DFT results

formula, symmetry, functional, magnitude of the spin contribution to the molybdenum magnetic moment in the presence of SOC [μ_B]
orthorhombic Ir6Cr5Mo, "Immm, no. 71", r2SCAN, 0.23